Formula, System, Theory, Remark, Result
amorphous-phase CaMgSi2O6, "one N2 molecule, at one cell's lowest site, centred 2.45 Å from the nearest atom of the undisturbed glass, closest contact N to O 2.63 Å, at rest", r2SCAN+rVV10, a learned potential made the glass, "rigid-host harmonic ω_max of the guest 2470 cm⁻¹; harmonic wavenumber ν̃ of the 2nd highest guest mode in a rigid glass matrix 240 cm⁻¹; 3rd highest harmonic frequency from the guest-only partial Hessian 230 cm⁻¹; ω_harm of the guest (4th highest mode, fixed host) 170 cm⁻¹; ω_harm of the guest (5th highest mode, fixed host) 120 cm⁻¹; ω_harm of the guest (6th highest mode, fixed host) 90 cm⁻¹"
amorphous GeS2, "one triplet O2 molecule, at one cell's bottleneck, in a ring of 9 Ge and 9 S atoms, centred 2.48 Å from the nearest atom of the undisturbed glass, closest contact O to S 3.00 Å, at the transition state", r2SCAN+rVV10, "a learned potential made the glass; the search can miss sites where the gas takes an electron or reacts; the top is approximate, as no saddle converged", "rigid-host harmonic ω_max of the guest 1600 cm⁻¹; harmonic wavenumber ν̃ of the 2nd highest guest mode in a rigid glass matrix 150 cm⁻¹; 3rd highest harmonic frequency from the guest-only partial Hessian 130 cm⁻¹; ω_harm of the guest (4th highest mode, fixed host) 110 cm⁻¹; ω_harm of the guest (5th highest mode, fixed host) 80 cm⁻¹"